pseudomorphic W/V(100) was studied in r2SCAN+rVV10 (remark: this method missed its lab check on wetting; the slab's magnetism may be an artefact), where its energy per atom to add monolayer 1 from the unstrained bulk metal (negative if it wets) equals 0.76 eV, its energy per atom to add monolayer 2 from the unstrained bulk metal equals 0.35 eV, its energy per atom to add monolayer 3 from the unstrained bulk metal equals 0.28 eV, its change in surface energy from the first monolayer, against the bulk metal equals 1.37 J/m², its binding energy per atom of the first monolayer against free atoms (positive if bound) equals 7.59 eV and its energy per atom to bury the first monolayer under the substrate's top layer equals -0.67 eV. Within r2SCAN+rVV10//rev-vdW-DF2, the sublimation Al2(StBu)6(s) → Al2(StBu)6(g) (molecular crystal, space group P-1, 1 formula unit per primitive cell, an ordered model of a disordered crystal) (remark: the same calculation in rev-vdW-DF2 missed its lab check on differences between like compounds) is found to have a static sublimation energy (no vibrations) of 181.7 kJ/mol and a sublimation enthalpy at 298 K (estimated as the static energy minus 2RT) of 176.8 kJ/mol. Within PBEsol + Boltzmann transport with a constant mean free path, Pd3P (space group Pnma) (r2SCAN structure, axes c < a < b) (remark: the same calculation in r2SCAN missed its lab check) is found to have an apparent carrier density from the size of the mean Hall coefficient at 295 K of 14.5 ×10²² cm⁻³ and a Hall mobility at 295 K per nm of mean free path of 0.253 cm²/(V s). the surface reaction cyclo[C(CHCH2)CHCHCHCH]* → cyclo[C(CCH2)CHCHCHCH]* + H* on a CsCl-type RuSi(110) surface terminated by both Ru and Si was studied in rev-vdW-DF2 (remark: this method missed its lab check; the barrier may be too low, as DFT didn't follow the whole path), where its activation barrier from the adsorbed reactant equals 1.26 eV. Within ωB97X-D3(BJ), gaseous TiCp(OMe)3⁻ (doublet, anion of: (cyclopentadienyl)trimethoxotitanium) is found to have a Hirshfeld charge on the Ti atom of 0.42 e, a Hirshfeld charge on the cyclopentadienyl ligand of -0.34 e, a least positive Hirshfeld charge on one methoxo ligand of -0.37 e, a most positive Hirshfeld charge on one methoxo ligand of -0.36 e, a Hirshfeld spin population on the Ti atom of 0.87 and a Hirshfeld spin population on the cyclopentadienyl ligand of 0.06. A pair made of an O-for-N substitution and a Ga monovacancy (O_N–V_Ga) in wurtzite GaN (lowest-energy configuration for each charge state) was studied in hybrid DFT (HSE06) (remark: the spin is unsure; not checked against measurements), where its change in formation energy at a hydrostatic volume change of -1.5% (charge 0) equals 40 meV, its change in formation energy at a hydrostatic volume change of +1.5% (charge 0) equals -56 meV, its change in formation energy at -2% biaxial strain in the (001) plane (charge 0) equals 56 meV, its change in formation energy at +2% biaxial strain in the (001) plane (charge 0) equals -182 meV, its change in formation energy at -1% strain under uniaxial stress along [100] in the most favourable orientation (charge 0) equals -7 meV and its change in formation energy at +1% strain under uniaxial stress along [100] in the most favourable orientation (charge 0) equals -37 meV. Within r2SCAN on r2SCAN+rVV10 geometries, a surface O atom (bonded to Ga and In; accepting an H bond from N; 0.4 Å below the adsorbate-free surface's top heavy atom) beside reacted Ta(NMe2)5 (turned into C10H31N5Ta (with H from the slab, on Ga and O)) on a-InGaZnO4 functionalized with OH at 6.9 groups/nm² (0.86 nm⁻² coverage) (remark: one small patch, and a learned potential made the glass; the surface is metastable, as it has a lower form; other products may be lower) is found to have a Bader charge of O (ground state) of -1.23 e and a Bader charge of O (with the core hole, counting its charge) of -0.76 e. Interstitial H (H_i) in monoclinic ZrO2 (space group P21/c) (charge 0, spin 1/2, about C1 symmetry, nucleus: Zr with 7 O at 2.13 to 2.26 Å and 1 H at 2.36 Å, with the most spin) was studied in hybrid DFT (HSE06) (remark: this charge is never the stable one), where its net spin on the atom (in its Voronoi cell) equals 0.362 electrons, its net s spin on the atom (in its PAW sphere) equals 0.030 electrons, its net d spin on the atom (in its PAW sphere) equals 0.269 electrons and its net f spin on the atom (in its PAW sphere) equals 0.001 electrons. Within rev-vdW-DF2, the band of the bend of SiH bonded to three Si (4 modes per cell) at the reacting site after the step Cl* + H* → HCl(g) (at two bonded surface atoms (Ge-Cl and Ge-H)) on otherwise H-terminated Si(110) (lateral cell size 1.3 nm²) (remark: the product may have lower forms) is found to have a harmonic wavenumber (intensity-weighted mean) of 603 cm-1. Within rev-vdW-DF2, the sulfur atom adsorbed on the (111) surface of aluminum (2.0 S/nm², most stable site) (remark: this method missed its lab check on pure metals) is found to have an adsorption energy (S taken from gaseous H2S minus H2, negative if exothermic) of -1.87 eV. One triplet O2 molecule in amorphous Si2N2O (at one cell's lowest site, centred 2.31 Å from the nearest atom of the undisturbed glass, closest contact O to O 2.48 Å) was studied in r2SCAN on r2SCAN+rVV10 geometries (remark: not checked against measurements; a learned potential made the glass; the search can miss sites where the gas takes an electron or reacts), where its solution energy (from the free gas, negative if bound) equals 0.77 eV. The reaction PH3(g) → PH2* + H* (dissociative adsorption) at the two atoms of one dimer (bare Ge and bare Ge) on clean Ge(001)-2×1 (2.56 nm² cell) was studied in r2SCAN+rVV10, where its zero-point correction to the activation barrier (from the adsorbed state) equals -0.11 eV, its zero-point correction to the transition-state energy (relative to the separated reactants) equals -0.02 eV, its zero-point correction to the adsorption energy before reaction equals 0.08 eV and its zero-point correction to the reaction energy (from the separated reactants to the product) equals 0.04 eV. interstitial H near the interface of amorphous SiO2 on amorphous InGaZnO4 (0.6 Å into the amorphous InGaZnO4 from interface 2, bonded to 1 O at charge +1, bonded to 1 O at charge -1) was studied in TASK (remark: one site in one model; shallow levels aren't counted; the H stays a proton, with its electrons on the stack's own atoms; its depth differs with its charge), where its stable charge with the Fermi level at the VBM of amorphous InGaZnO4 equals 1 e and its stable charge with the Fermi level at the CBM of amorphous InGaZnO4 equals -1 e. A Ta atom (bonded to 5 F, and to Ru of the surface) of intact adsorbed TaF5 on clean Ru(0001) (0.99 nm⁻² coverage) was studied in PBEsol ΔSCF on r2SCAN+rVV10 geometries (remark: its lab check passed, but had no case like this; its calibration, in a metal, may not carry over; less sure for a transition metal in a compound), where its core-level Ta 4f7/2 binding energy (from the Fermi level, calibrated to one measured line) equals 25.37 eV. Within DFT (r2SCAN), charge-compensated Mn-doped tetragonal HfO2 (P42/nmc) with Mn on 6.25% of cation sites and vacancies on 3.12% of O sites (fully relaxed Hf30Mn2O62 supercell, one special quasi-random structure) (remark: not checked against measurements; the tetragonal cell is distorted, and is tetragonal only on average) is found to have a shortest edge of the pseudocubic cell of 5.081 Å, a middle edge of the pseudocubic cell of 5.095 Å and a longest edge of the pseudocubic cell of 5.141 Å. Si0.5Ge0.5(100)-(2×1) with one H per dimer atom, after adsorption of 0.8 HF per nm² (lateral cell area of 1.23 nm²) was studied in r2SCAN+rVV10 (remark: a rebuilt layer, which a real surface needn't reach; one random arrangement of the alloy), where its number of broken back bonds in the cell equals 1. The reaction Hf(NMe2)4 → HfC8H24N4(H)* (in which the surface's O-H bond parts, with what it took from the surface in brackets; Hf(NMe2)4 = tetrakis(dimethylamido)hafnium) at a full inhibitor layer of pyrrole (bound by pyrrole + OH* → C4H4N* + H2O; 3.3 per nm²) on amorphous HfO2 with 6.7 OH per 100 Å² of surface (lateral cell area: 1.19 nm²) was studied in ωB97M-V//r2SCAN+rVV10 (remark: not checked against measurements; one patch of a glass that a learned potential made), where its reaction energy (from the separated reactants to the adsorbed products) equals -2.04 eV. Within B2GP-PLYP-D3(BJ)//ωB97X-D3(BJ), gaseous Ru(dmae)2 (name: bis(2-dimethylaminoethoxo)ruthenium) (remark: the singlet is spin-contaminated, so the true gap may differ much; a ground state's spin is unsure) is found to have an electronic energy of the singlet relative to the triplet of 0.13 eV. Within r2SCAN+rVV10//rev-vdW-DF2, the reaction Ti(N(CH3)2)2Cl2* → Ti(N(CH3)2)Cl2* + N(CH3)2* on N/Ti-terminated TiN(100) (remark: the same calculation in rev-vdW-DF2 missed its lab check) is found to have an activation barrier from the adsorbed reactant of 1.75 eV and an energy of the transition state relative to the gas-phase reactant of -2.18 eV. The reaction [C4H11O3Si]* + Mo(CO)6 → [C4H11O3Si]Mo(CO)5* + CO at a full inhibitor layer of butyltrihydroxysilane (bound by Si(nBu)(OH)3 + NH2* → SiC4H11O3* + NH3; 3.4 per nm²) on a-Si3N4 with an areal density of 4.3 per nm² for NH2 and 4.3 per nm² for NH (lateral cell area: 1.16 nm²) was studied in r2SCAN+rVV10 (remark: not checked against measurements; its edge-sharing tetrahedra may be unusually reactive; one patch of a glass that a learned potential made; the separated products may be too high; the slab has a lower form), where its reaction energy (from the separated reactants to the separated products) equals 1.28 eV. one yttrium atom on a suspended hexagonal BN single layer with one boron monovacancy was studied in HSE06+rVV10 on r2SCAN+rVV10 geometries (remark: not checked against measurements; leaving the opening costs more), where its barrier to pass through the sheet from where it lands equals 3.33 eV. Within DD-RSH-CAM, interstitial Si (Si_i) in In3AlAs4 (space group P-43m) (atomically ordered alloy) is found to have a distance from the Si atom to its nearest neighbour, As (charge +2) of 2.54 Å and a distance from the Si atom to its nearest neighbour, As (charge 0) of 2.39 Å. A pair made of a N-for-O substitution and a N-for-O substitution (N_O–N_O) in wurtzite ZnO (space group P63mc) (charge -1, spin 1/2, about Cs symmetry, nucleus: O with 4 Zn at 1.97 to 2.00 Å, 3.25 Å from the atom with the most spin, mean of 2 alike) was studied in hybrid DFT (HSE06), where its principal ¹⁷O hyperfine value (smallest in size) equals -1.02 MHz, its principal ¹⁷O hyperfine value (middle in size) equals -1.05 MHz, its principal ¹⁷O hyperfine value (largest in size) equals -8.85 MHz and its core-polarization part of the isotropic ¹⁷O hyperfine coupling equals 2.13 MHz. Within harmonic transition-state theory on r2SCAN+rVV10//rev-vdW-DF2, the reaction ScCp2Cl* + AlH(CH3)2* → ScCp2* + AlH(CH3)2Cl* on Al/Sc-terminated Al3Sc(111) (remark: the same calculation in rev-vdW-DF2 missed its lab check on barriers; the path may rise further; only an estimate, as no saddle converged; further bonds break past the saddle) is found to have a log10 of the forward rate constant in s⁻¹ (200 °C, per site at unit coverages) of 5.1, a log10 of the forward rate constant in s⁻¹ (300 °C, per site at unit coverages) of 6.5, a log10 of the forward rate constant in s⁻¹ (400 °C, per site at unit coverages) of 7.4 and a log10 of the backward rate constant in s⁻¹ (300 °C, per site at unit coverages) of 7.8. Within DFT (r2SCAN), KGa (space group Pnma) (axes b < c < a) is found to have a lattice constant a of 10.049 Å, a lattice constant b of 4.471 Å and a lattice constant c of 6.394 Å. an O dangling bond with three Hf back bonds close to the interface of amorphous HfO2 on monolayer WS2 (1.9 angstroms inside the HfO2 (amorphous) from interface 1) was studied in HSE06+D3(BJ) (remark: one site in one model; this method missed its lab check), where its isotropic O-17 hyperfine coupling of the atom with the most spin (charge state 0) equals -48.6 MHz. Al on Hf's site in a stack of amorphous HfO2 between Ti3AlC(001) electrodes (2.9 Å from the electrode's outer plane at interface 1, at a site bonded to 1 Al + 5 O, 7.2×10¹³ per cm²) was studied in DFT (PBEsol) (remark: one site in one model; includes a wider rearrangement of the stack; another form of the defect shifts it differently; the oxide holds a little charge at the Fermi level; only its sign was checked against measurements), where its shift of the electron barrier (positive if the effective work function rises) equals -0.16 eV. Within DLPNO-CCSD(T)/CBS//B3LYP-D4 plus ωB97M-V/SMD solvation, the reaction of the F⁻ anion with the silicon nitride model compound Si(OH)3-N(SiH3)2 to break the Si–N bond under aqueous conditions (explicit solvation by 3 further H2O, 1 mol dm⁻³ etchant, by an associative mechanism) (remark: this method missed its lab check) is found to have a Gibbs energy of the reactant complex relative to the separated reactants (25 °C) of 16.0 kJ/mol, a Gibbs energy of the first transition state relative to the separated reactants (Si-F forms, 25 °C) of 45.4 kJ/mol, a Gibbs energy of the first intermediate relative to the separated reactants (adduct, 25 °C) of 28.8 kJ/mol, a Gibbs energy of the second transition state relative to the separated reactants (H transfer, 25 °C) of 86.2 kJ/mol, a Gibbs energy of the second intermediate relative to the separated reactants (adduct, 25 °C) of 83.0 kJ/mol and a Gibbs energy of the product complex relative to the separated reactants (25 °C) of 5.4 kJ/mol. a two-atom system of uncharged Ne and Rh in free space (lowest-energy state found, with respect to the isolated atoms) was studied in scalar-relativistic r2SCAN (remark: not checked against measurements), where its interaction energy (0.5 Å apart) equals 891.5 eV, its interaction energy (0.6 Å apart) equals 487.1 eV, its interaction energy (0.7 Å apart) equals 283.1 eV, its interaction energy (0.8 Å apart) equals 173.7 eV, its interaction energy (0.9 Å apart) equals 110.1 eV and its interaction energy (1 Å apart) equals 70.57 eV. Within harmonic transition-state theory on rev-vdW-DF2, decomposition of adsorbed CNH to adsorbed NH and adsorbed atomic carbon on Co/Si-terminated CoSi2(110) (remark: this method missed its lab check on barriers) is found to have a log10 of the forward rate constant in s⁻¹ (200 °C) of 0.1, a log10 of the forward rate constant in s⁻¹ (300 °C) of 1.9, a log10 of the forward rate constant in s⁻¹ (400 °C) of 3.2 and a log10 of the backward rate constant in s⁻¹ (300 °C, per site at unit coverages) of -0.2. Within hybrid DFT (HSE06), interstitial O in a stack of a-Al2O3 between W(110) electrodes, O-enriched by 6.2 per nm² (1.3 Å from the outermost electrode layer at interface 2, areal density 8.8×10¹³ cm⁻²) (remark: one site in one model; not checked against measurements) is found to have a formation energy at the electrode's Fermi level (against O2 molecules) of -3.89 eV. Within DFT (r2SCAN), YPtAs (space group P63/mmc) (cell and coordinates from the r²SCAN meta-GGA) is found to have a mean Fermi velocity of 5.81 ×10⁵ m/s.